Computed values

Q: What does r²SCAN give for the (001) AlIn₆Mg₅ surface [#71] (6.8 Å thick film)?
A: The E_surf is 0.6 J m-2.

Task: estimate the r²SCAN result for the (110) SnV₂ surface [#139] (9.1 Å thick film).
Answer: E_surf 1.5 J m-2

Q: What does HISS give for the (100) surface of MoMn2B4 [Immm] (6.0 Å film) (remark: doubtful: it includes the strain energy of another functional's geometry)?
A: The E_surf is 2.9 J m-2.

Task: estimate the r2SCAN+rVV10 result for the (10-11) NiFe₄ surface [#166] (8.4 Å thick film).
Answer: E_surf 2.7 J m-2

Task: estimate the WC result for the (100) Al₈Ti surface [#139] (8.6 Å thick film) (remark: doubtful: it includes the strain energy of another functional's geometry).
Answer: E_surf 1.1 J m-2

Q: What does BEEF-vdW give for the (101) surface of MoCo8 [I4/mmm] (12.7 Å film) (remark: doubtful: it includes the strain energy of another functional's geometry)?
A: The E_surf is 2.6 J m-2.

Task: estimate the GGA-PBEsol result for the (010) Pb₂SSe surface [#69] (15.0 Å thick film).
Answer: E_surf 0.3 J m-2

Task: estimate the r²SCAN result for the (010) WYN₃ surface [#12] (7.1 Å thick film).
Answer: E_surf 1.4 J m-2

Q: What does r²SCAN give for the (100) PtCs₂H₄ surface [#136] (9.1 Å thick film)?
A: The E_surf is 0.2 J m-2.

Q: What does AM05 give for the (010) CoMoNbTi surface [#44] (6.4 Å thick film) (remark: doubtful: it includes the strain energy of another functional's geometry)?
A: The E_surf is 2.6 J m-2.

Q: What does PET-OMat-S (machine-learned potential) give for the (110) Fe₂WV surface [#123] (3.9 Å thick film)?
A: The E_surf is 2.7 J m-2.

Q: What does PET-OMAD-S (machine-learned potential) give for the (110) RhIr₄ surface [#87] (8.5 Å thick film)?
A: The E_surf is 3.4 J m-2.

Task: estimate the PET-OMAD-S (machine-learned potential) result for the (001) Mo₆W₅V surface [#71] (6.6 Å thick film).
Answer: E_surf 3.3 J m-2

Q: What does PET-OMat-S (machine-learned potential) give for the (100) surface of K2AgVSe4 [Fddd] (7.3 Å film)?
A: The E_surf is 0.7 J m-2.

Q: What does HSE give for the (11-20) NbTa₂HfN₄ surface [#156] (4.5 Å thick film) (remark: doubtful: it includes the strain energy of another functional's geometry)?
A: The E_surf is 2.6 J m-2.

Task: estimate the optB86b-vdW result for the (11-20) Rh₂Ru surface [#164] (5.3 Å thick film) (remark: doubtful: it includes the strain energy of another functional's geometry).
Answer: E_surf 3.1 J m-2